DFT results

With r²SCAN+D3(BJ)-ATM, we obtain for the Y<sub>4</sub>Ir<sub>2</sub>Pd(10-11) surface in R-3m, no. 166 (film 4.1 angstroms in thickness) an E<sub>surf</sub> of 1.4 J m-2.
Calculations on a Mo atom occupying a U lattice site in CaF₈LiU in I-4 (substitution level 1/4) with HSE06 yield a calculated electronic gap between occupied and empty levels of 2.827 eV, a total spin moment per cell of 4 μ_B and a maximum local spin moment of 1.008 μ_B.
Calculations on Fe substituting for Mn in Na2MnSnO4 in P2/m (1 in 4) with PBEsol+DMFT yield a largest paramagnetic-state d-shell local moment at long times of 4.846 μ_B and an instantaneous d-shell moment (maximum over sites) of 4.861 μ_B.
With r2SCAN, we obtain for RhNiCu<sub>2</sub> in C2/m, no. 12 a lowest Γ-point phonon frequency excluding acoustic modes (imaginary reported as negative) of 114.8 cm^-1.
With HSE06, we obtain for a neutral W-on-Mo antisite defect in Nb<sub>2</sub>W<sub>3</sub>Mo<sub>2</sub> in R-3m, no. 166 (calculated in a cell of 28 atoms) a DOS within ~0.4 eV of E<sub>F</sub> of 0.372 states/eV per atom.
With PBEsol, we obtain for the neutral Si vacancy (next to 1 Nb, 4 Si, 5 Ti and 2 Zr) in ZrNbTi<sub>6</sub>Si<sub>8</sub> in P2/m, no. 10 (32-atom host supercell, chemical potentials taken from the elemental phases) a ΔE<sub>f</sub> of 2.1 eV.
With HSE06, we obtain for the FePd<sub>2</sub>Cu(100) surface in I4/mmm, no. 139 (film 7.8 angstroms in thickness) a calculated E<sub>gap</sub> of 0.0 eV.
Calculations on the Pd<sub>2</sub>Ni(100) surface in I4/mmm, no. 139 (film 5.4 angstroms in thickness) with optB88-vdW (remark: doubtful: it includes the strain energy of another functional's geometry) yield an E<sub>surf</sub> of 2.0 J m-2.